formula & case & method & remark & result \\
\hline
alpha-cristobalite SiO2 (101) surface, single silanol coverage 4.9 /nm² & reaction O-H* + SiH3(NSi2H6) → O-SiH3* + disilazane (first ligand exchange), 1.63 nm² surface cell & transition-state theory on r²SCAN+rVV10 & this method missed its lab check on barriers & lg(r/s⁻¹) per free surface site, gas → TS, 1 Torr, 100 °C -5.0; lg(r/s⁻¹) per free surface site, gas → TS, 1 Torr, 200 °C -4.0; lg(r/s⁻¹) per free surface site, gas → TS, 1 Torr, 300 °C -3.4; lg(r/s⁻¹) per free surface site, gas → TS, 1 Torr, 400 °C -2.9; log10[k(100 °C)/s⁻¹], starting from the adsorbed state 0.5; log10[k(200 °C)/s⁻¹], starting from the adsorbed state 2.7 \\
Si(100)-(2×1) passivated with one H per dimer atom (two per dimer) & etch step (*Ge)(*Si)(*SiH)SiH + HCl(g) → (*Si)(*SiH)SiHCl + *GeH (HCl breaking the Si-Ge back bond; Ge in place of one of the site's Si neighbours), 1.18 nm² surface cell & transition-state theory on RPBE//r²SCAN+rVV10 & r2SCAN+rVV10 missed its lab check on barriers; a lower path may exist & log10 of the pseudo-first-order rate constant in s⁻¹ per free site, from the gas at 1 Torr and 25 °C -25.9; log10 of the pseudo-first-order rate constant in s⁻¹ per free site, from the gas at 1 Torr and 250 °C -13.4; log10 of the pseudo-first-order rate constant in s⁻¹ per free site, from the gas at 1 Torr and 600 °C -6.7 \\